PBEsol run on ordered Sc0.5In0.5N, slab cut parallel to the (11-20) plane, around 8 Å thick, {110} surface in the parent cubic setting, substitutional P on the outermost N sites finished: density of states within about 0.2 eV of the Fermi level = 0.350 states/eV per atom